[rev-vdW-DF2//r2SCAN+rVV10] clean AlN(10-10) surface after uptake of 6.5 Cl atoms/nm², reaction 1/2 Cl2(g) → Cl(surface), 0.93 nm² surface cell (remark: not checked against measurements; a rebuilt layer, which a real surface needn't reach): mean reaction energy (from zero up to this coverage) = -2.15 eV, mean reaction energy (from 4.3 per nm² up to this coverage) = -2.71 eV